Computed values

Formula  Symmetry  Case  Theory  Remark  Result
β-Si$_3$N$_4$  -  Pt in an interstitial position, charge -1, spin 1/2, about C3h symmetry, nucleus: N with 3 Si at 1.74 to 1.77 Å, 2.55 Å from the atom with the most spin, mean of 3 alike  HSE06 hybrid DFT  this charge is never the stable one  isotropic hyperfine parameter A$_{iso}$ of ¹⁴N 13.4 MHz; b(¹⁴N) in A∥ = a + 2b 4.28 MHz; quadrupolar coupling constant C$_Q$ for nitrogen-14 -1.62 MHz; electric field gradient asymmetry parameter 0.12; site spin magnetisation (Voronoi-cell integration) 0.081 electrons; s contribution to the site's PAW-sphere spin magnetisation 0.005 electrons
AlN  -  N vacancy, charge 0, spin 1/2, about Cs symmetry, nucleus: N with 4 Al at 1.88 to 1.90 Å, 4.82 Å from the atom with the most spin, mean of 2 alike  PBEsol on HSE06 geometries  -  isotropic hyperfine parameter A$_{iso}$ of ¹⁴N 14.2 MHz; b(¹⁴N) in A∥ = a + 2b 1.47 MHz; quadrupolar coupling constant C$_Q$ for nitrogen-14 0.19 MHz; site spin magnetisation (Voronoi-cell integration) 0.036 electrons
wurtzite GaN  P63mc  Ga on N's site, charge -1, spin 1/2, about Cs symmetry, nucleus: N with 4 Ga at 1.91 to 1.98 Å, 3.27 Å from the atom with the most spin  PBEsol on HSE06 geometries  -  isotropic hyperfine parameter A$_{iso}$ of ¹⁴N 9.62 MHz; b(¹⁴N) in A∥ = a + 2b 1.65 MHz; quadrupolar coupling constant C$_Q$ for nitrogen-14 -0.69 MHz; site spin magnetisation (Voronoi-cell integration) 0.037 electrons
sinoite (Si$_2$N$_2$O)  -  N vacancy next to a F substitutional on O, charge +1, spin 1/2, about C1 symmetry, nucleus: N with 3 Si at 1.70 to 1.71 Å, 1.7 Å from the atom with the most spin  DD-PBE0 on HSE06 geometries  this charge is never the stable one  isotropic hyperfine parameter A$_{iso}$ of ¹⁴N 18.5 MHz; b(¹⁴N) in A∥ = a + 2b 2.22 MHz; quadrupolar coupling constant C$_Q$ for nitrogen-14 -2.28 MHz; site spin magnetisation (Voronoi-cell integration) 0.044 electrons